Calculations on Se replacing S (Se_{S}) (site 4 of 4) in Mo₂WNbS₈ [Pmm2, #25] (1 in every 16 substituted) with PBE+D3(BJ) yield a unit cell dimension a of 3.197 Å, a length of lattice vector b of 12.01 Å, a c-axis length of 5.543 Å, a ⟨d⟩ from the doped site to its 3 NNs of 2.548 Å and a lattice volume change on a per-atom basis of 1.004 %.
Calculations on the (110) face of AlNiCoTi [P4mm, #99] (film thickness 8.4 Å) with GGA-PBE yield a DOS near E_F (about ±0.2 eV) of 0.773 states/eV per atom.